First-principles data

compound	space group	case	functional	result
cadmium(II) oxide	-	(001)-cut slab, t ≈ 12 Å, outermost Cd atoms replaced with Sr	PBE+D3	electron affinity 2.27 eV
1T-TiSSe	-	free-standing 2D crystal, 1-layer slab	rev-vdW-DF2	mean distance to the nearest neighbour 2.459 Å; height between the outermost atoms 2.972 Å; lattice constant a 3.450 Å
Sn₂Si₅C	P4̄2m	-	PET-OMat-S (machine-learned potential)	formation energy 0.35 eV/atom
Li₂GeWO₆	R3̄	-	PET-OMAD-S (machine-learned potential)	elastic constant C44 122.3 GPa; Poisson's ratio (Hill average) 0.236; longitudinal speed of sound in a polycrystal 6.815 km/s; transverse speed of sound in a polycrystal 4.006 km/s; elastic Debye temperature 623.4 K